Simulation summary

* tetragonal Co2PdFe9 [P4/mmm, No. 123]: DFT-PBEsol volume 11.5 Å³ per atom